Computed values

Within LAK, GaAlLa2Ca2S8 [Pm, monoclinic] (remark: doubtful: it includes the strain energy of another functional's geometry) is found to have an energy of mixing from CaLaAlS4 and CaLaGaS4 in the P21/m structure of 0.161 meV/atom.